| Formula | Symmetry | Method | Ga5AlSb6–Ga5AlAs6 mixing energy (C222 endmembers as reference) [meV atom⁻¹] |
|---|---|---|---|
| Ga5AlSbAs5 | P2, #3 | DFT-PBE | 11.60 |